Simulation summary

According to optB86b-vdW, Ti₃Mn in Fm3̄m (remark: the magnetic order is undecided) has a total magnetic moment per atom of 0.40 μB per atom.